{"formula": "ZnTi3N", "sg": "#194", "case": "arsenic dopant on a nitrogen site (As(N)), 1 in every 6 substituted", "xc": "hybrid DFT (HSE06)", "substitutional energy [eV]": 5.22}
{"formula": "BiIn4Ag", "sg": "#6", "xc": "hybrid DFT (HSE06)", "ΔE_f [eV per atom]": 0.03}
{"formula": "ordered In0.2Ga0.6Al0.2N", "sg": "#44", "case": "neutral aluminum vacancy (V(Al)), pure-element reservoirs, 50-atom supercell", "xc": "DFT (PBEsol)", "E_form [eV]": 9.28}
{"formula": "AuAgBa2Sb2", "sg": "#187", "case": "neutral silver on the barium site (Ag(Ba)), pure-element reservoirs, 24-atom supercell", "xc": "DFT (PBEsol)", "E_form [eV]": 3.79}
{"formula": "rhombohedral CuLaO3", "case": "germanium dopant on a copper site (Ge(Cu)), 1 in every 8 substituted", "xc": "PET-MAD-S 1.6 (machine-learned potential)", "substitutional energy [eV]": -3.36}
{"formula": "Cu2P (111)", "sg": "#225", "case": "6.2 Å thick layer", "xc": "DFT (r2SCAN)", "computed E_gap [eV]": 0.00}
{"formula": "HfRhSi", "sg": "Pnma", "xc": "DFT (PBEsol)", "volume per atom [A^3/atom]": 15.4}
{"formula": "Cu9Ag", "sg": "#47", "xc": "DFT (r2SCAN)", "volume per atom [A^3/atom]": 12.1}
{"formula": "Al5Ti2", "sg": "#2", "case": "neutral aluminum on the titanium site (Al(Ti)), periodic cell with 28 atoms", "xc": "DFT (PBEsol)", "D(E) averaged from about 0.4 eV below to about 0.4 eV above E_F [states/eV per atom]": 0.582}
{"formula": "InSbTe3", "sg": "#62", "case": "isolated sheet, 3 layers thick", "xc": "r2SCAN+rVV10+SOC", "computed smallest valence-to-conduction band gap at the same k-point [eV]": 0.846}
{"formula": "Ag2Pd9Fe", "sg": "#123", "case": "neutral palladium vacancy (V(Pd)) (site 2 of 4), pure-element reservoirs, 24-atom supercell", "xc": "MACE-MPA-0 (machine-learned potential)", "E_form [eV]": 1.09}
{"formula": "Al3Ga2O8 (100)", "sg": "#12", "case": "13.5 Å thick layer", "xc": "DFT (r2SCAN)", "E_surf [J m⁻²]": 1.19}
{"formula": "AlCo2Ti3 (110)", "sg": "#123", "case": "8.0 Å thick layer", "xc": "DFT (PBEsol)", "magnetization M [μB per atom]": 0.00}
{"formula": "ordered Cd0.6Hg0.4S", "sg": "#44", "xc": "HLE17", "conduction-band effective mass [m0]": 0.16}
{"formula": "CrSi4P4", "sg": "#1", "case": "neutral silicon vacancy (V(Si)) (site 4 of 4), periodic cell with 36 atoms", "xc": "HISS", "D(E) averaged from about 0.4 eV below to about 0.4 eV above E_F [states/eV per atom]": 0.081, "spin polarisation in the vicinity of the Fermi level [%]": -90.54, "total spin magnetic moment of the cell [μ_B]": 12, "maximum local spin moment [μ_B]": 3.325}
{"formula": "Ca2MgO3", "sg": "Immm", "case": "(100) surface, 9.7 Å film", "xc": "MACE-MPA-0 (machine-learned potential)", "E_surf [J m⁻²]": 1.49}